Hf(NEtMe)4 adsorbed on a free monolayer of MoS2, with one top S in 16 missing, coverage 0.72 per nm², intact by r2SCAN+rVV10 (remark: the gap nearly closes, so it's sensitive to the cell and method) → deformation energy of the surface 0.00 eV, deformation energy of the adsorbate 0.07 eV, interaction energy of the deformed adsorbate and surface -1.01 eV, nonlocal dispersion term of the adsorption energy -0.77 eV
SiH$_{2}$F on the mixed silicon/titanium-terminated Ti$_{5}$Si$_{3}$ (0001) surface by RPBE//rev-vdW-DF2 (remark: the same calculation in rev-vdW-DF2 missed its lab check; the program warned about an electronic state) → formation energy (against HF(g), SiH4(g) and H2(g)) -2.47 eV
TaH(CH$_{3}$)$_{3}$Cl(ads) on Al$_{3}$Ta(110) with Al termination by RPBE//rev-vdW-DF2 (remark: the same calculation in rev-vdW-DF2 missed its lab check) → formation energy (against Ta(s), CH4(g), HCl(g) and H2(g)) 1.56 eV
F_Si in WSi$_{2}$(112) (tetragonal phase, Si termination, depth 2.5 Å) by rev-vdW-DF2 (remark: this method missed its lab check on pure metals; metastable, as the impurity lies over 1 eV lower away from the site) → substitution energy (F taken from gaseous HF minus ½ H2, Si returned to solid Si) 3.14 eV, segregation energy (from the like site 4.4 Å deep, negative if this site is favored) -0.19 eV
individual iridium atom adsorbed on the (0001) surface of ruthenium under an equibiaxial compressive strain of 3% by r2SCAN+rVV10 → distance to the nearest Ru atom (at its lowest site) 2.42 Å, height above the clean surface's outermost atom (at its lowest site) 1.88 Å, Bader charge (at its lowest site) -0.32 e, magnitude of its Hirshfeld spin moment (at its lowest site) 0.00 μB, energy in the hcp hollow less that in the fcc hollow -0.282 eV
CH$_{3}$CCHCCH$_{3}$ on the mixed cobalt/silicon-terminated CoSi (100) surface by rev-vdW-DF2 → shortest bond from adsorbate C to surface Si 1.89 Å, shortest bond from adsorbate C to surface Co 2.05 Å, longest C-C bond length within the adsorbate 1.53 Å
monoclinic ZrO2 (P21/c), interstitial Cu, in the lowest form on its migration path by r²SCAN (remark: not checked against measurements) → relaxation volume (charge +1, Fermi level at the valence band top) 5.8 Å³, relaxation volume (charge +1, Fermi level at the conduction band bottom) 6.0 Å³
Ta-doped Rh(110) (one substitutional dopant, site 1.2 Å below the surface) by rev-vdW-DF2 (remark: this method missed its lab check on pure metals) → substitution energy (Ta taken from solid Ta, Rh returned to solid Rh) -2.37 eV, segregation energy (from the like site 5.2 Å deep, negative if this site is favored) -0.26 eV